DFT results

r²SCAN run on Ca3Mg2Zn7 in R-3m finished: reflectance at 450 nm = 65 %, reflectance at 550 nm = 73 %, reflectance at 633 nm = 73 %, reflectance at 650 nm = 75 %
r²SCAN run on Pd7GeAs2 in I4/mmm finished: reflectance at 450 nm = 51 %, reflectance at 550 nm = 60 %, reflectance at 633 nm = 63 %, reflectance at 650 nm = 63 %
r²SCAN run on intermetallic Ag2Au6Zn3 in C2/m finished: reflectance at 450 nm = 59 %, reflectance at 550 nm = 77 %, reflectance at 633 nm = 86 %, reflectance at 650 nm = 87 %
r²SCAN run on intermetallic HfZrFeCu in F-43m finished: reflectance at 450 nm = 43 %, reflectance at 550 nm = 47 %, reflectance at 633 nm = 50 %, reflectance at 650 nm = 50 %
r²SCAN run on lanthanum iridium palladium silicide (La3Ir2Pd2Si4) in Immm finished: reflectance at 450 nm = 41 %, reflectance at 550 nm = 38 %, reflectance at 633 nm = 46 %, reflectance at 650 nm = 47 %
r²SCAN run on intermetallic Ti2Rh2Zn in Immm finished: reflectance at 450 nm = 55 %, reflectance at 550 nm = 50 %, reflectance at 633 nm = 49 %, reflectance at 650 nm = 49 %
r²SCAN run on La5YGa6 in Cmmm finished: reflectance at 450 nm = 64 %, reflectance at 550 nm = 64 %, reflectance at 633 nm = 61 %, reflectance at 650 nm = 62 %
r²SCAN run on Sc4CuAl3 in P4/mmm finished: reflectance at 450 nm = 51 %, reflectance at 550 nm = 55 %, reflectance at 633 nm = 56 %, reflectance at 650 nm = 56 %
r²SCAN run on AgF in Pm-3m finished: reflectance at 450 nm = 16 %, reflectance at 550 nm = 15 %, reflectance at 633 nm = 15 %, reflectance at 650 nm = 15 %
r²SCAN run on ScFeGa in Imma finished: reflectance at 450 nm = 44 %, reflectance at 550 nm = 50 %, reflectance at 633 nm = 54 %, reflectance at 650 nm = 54 %
r²SCAN run on intermetallic MgAl in Cmcm finished: reflectance at 450 nm = 84 %, reflectance at 550 nm = 84 %, reflectance at 633 nm = 84 %, reflectance at 650 nm = 84 %
r²SCAN run on lanthanum iridium indium germanide (La3IrIn3Ge2) in P-62m finished: reflectance at 450 nm = 53 %, reflectance at 550 nm = 50 %, reflectance at 633 nm = 51 %, reflectance at 650 nm = 52 %
r²SCAN run on intermetallic La4NiIr2 in C2/m finished: reflectance at 450 nm = 39 %, reflectance at 550 nm = 48 %, reflectance at 633 nm = 50 %, reflectance at 650 nm = 51 %
r²SCAN run on intermetallic BaIrSn in P21/c finished: reflectance at 450 nm = 41 %, reflectance at 550 nm = 40 %, reflectance at 633 nm = 45 %, reflectance at 650 nm = 46 %
r²SCAN run on intermetallic BaAuSn2 in C2/c finished: reflectance at 450 nm = 52 %, reflectance at 550 nm = 53 %, reflectance at 633 nm = 53 %, reflectance at 650 nm = 52 %
r²SCAN run on LaScIr in P4/nmm finished: reflectance at 450 nm = 44 %, reflectance at 550 nm = 38 %, reflectance at 633 nm = 48 %, reflectance at 650 nm = 49 %
r2SCAN+rVV10 run on strontium iridium germanide (SrIrGe) in P4/nmm finished: reflectance at 450 nm = 31 %, reflectance at 550 nm = 42 %, reflectance at 633 nm = 44 %, reflectance at 650 nm = 43 %
r²SCAN run on dysprosium selenide (Dy3Se4) in I-43d finished: reflectance at 450 nm = 26 %, reflectance at 550 nm = 19 %, reflectance at 633 nm = 22 %, reflectance at 650 nm = 22 %
r2SCAN+rVV10 run on strontium yttrium sulfide (Sr4YS5) in I4/m finished: reflectance at 450 nm = 12 %, reflectance at 550 nm = 8 %, reflectance at 633 nm = 5 %, reflectance at 650 nm = 4 %
r²SCAN run on intermetallic NiRh2Ir in I4/mmm finished: reflectance at 450 nm = 76 %, reflectance at 550 nm = 79 %, reflectance at 633 nm = 79 %, reflectance at 650 nm = 79 %
r²SCAN run on intermetallic YRhIn in Pnma finished: reflectance at 450 nm = 58 %, reflectance at 550 nm = 53 %, reflectance at 633 nm = 50 %, reflectance at 650 nm = 50 %
r²SCAN run on intermetallic Hf2Au3 in I4/mmm finished: reflectance at 450 nm = 42 %, reflectance at 550 nm = 45 %, reflectance at 633 nm = 52 %, reflectance at 650 nm = 53 %
r²SCAN run on yttrium gold antimonide (Y5Au2Sb) in I4/mcm finished: reflectance at 450 nm = 35 %, reflectance at 550 nm = 44 %, reflectance at 633 nm = 50 %, reflectance at 650 nm = 51 %
r2SCAN+rVV10 run on C16H8Br4I3S12 in P-1 finished: reflectance at 450 nm = 17 %, reflectance at 550 nm = 22 %, reflectance at 633 nm = 17 %, reflectance at 650 nm = 16 %